First-principles data

- Sr₂GeO₄ [Pna2₁, no. 33], neutral O-site vacancy, Wyckoff 4a, (x, y, z) = (0.14, 0.33, 0.61), O-rich chemical potentials: DFT-r2SCAN formation energy 3.9 eV
- FeMo₄Zr₉ [P6₃/mmc, no. 194], neutral Fe-site vacancy, iron chemical potential at its upper limit: DFT-r2SCAN formation energy 0.2 eV
- AlLaSi₂ [P-3m1, no. 164], neutral La-site vacancy, lanthanum chemical potential at its upper limit: DFT-r2SCAN formation energy 4.0 eV
- Pd₅Sr [P6/mmm, no. 191], neutral Pd-site vacancy, under palladium-rich conditions, on the 2c site at fractional coordinates 1/3, 2/3, 0: DFT-r2SCAN formation energy 0.9 eV
- IrNi₇ [Fm-3m, no. 225], neutral Ir-site vacancy, iridium chemical potential at its upper limit: DFT-r2SCAN formation energy 1.5 eV
- ordered ZnTe₀.₇₅Se₀.₂₅ [P-43m, no. 215], neutral Te-site vacancy, tellurium chemical potential at its upper limit: r2SCAN+rVV10 formation energy 3.4 eV
- Sn₂Ag₂Ba [I4/mmm, no. 139], neutral Ag-site vacancy, silver chemical potential at its upper limit: DFT-r2SCAN formation energy 0.8 eV
- Ti₂Te [C2/m, no. 12], neutral Te-site vacancy, Wyckoff position 4i (0.43, 0, 0.8), Te-rich limit: DFT-r2SCAN formation energy 3.3 eV
- CdSb-type ZnAs, neutral As-site vacancy, arsenic chemical potential at its upper limit: DFT-r2SCAN formation energy 2.6 eV
- CaSrSi [Pnma, no. 62], neutral Sr-site vacancy, strontium chemical potential at its upper limit: DFT-r2SCAN formation energy 2.8 eV
- vacancy-ordered double perovskite K2PdCl6 [Fm-3m], neutral Cl vacancy, Cl-rich: DFT-r2SCAN formation energy 1.1 eV
- fcc Ir [Fm-3m], neutral Ir vacancy, Ir-rich: DFT-r2SCAN formation energy 1.6 eV; vs experimental value: Ir (Fm-3m): vacancy formation energy = 1.97 eV
- ordered Mg₀.₅Zn₀.₅Se [R3m, no. 160], neutral Se-site vacancy, Wyckoff 3a, (x, y, z) = (0, 0, 0.62), Se-rich chemical potentials: r2SCAN+rVV10 formation energy 4.0 eV
- Ba2HfS4 [I4/mmm], neutral Hf vacancy, Hf-rich: r2SCAN+rVV10 formation energy 8.1 eV
- Cd₂Hg₂MgSe₅ [I-4m2, no. 119], neutral Hg-site vacancy, mercury chemical potential at its upper limit: r2SCAN+rVV10 formation energy 2.0 eV
- Y₅Gd₃O₁₂ [P1, no. 1], neutral Gd-site vacancy, Wyckoff 1a, (x, y, z) = (0.03, 0.75, 0.22), Gd-rich chemical potentials: DFT-r2SCAN formation energy 13.3 eV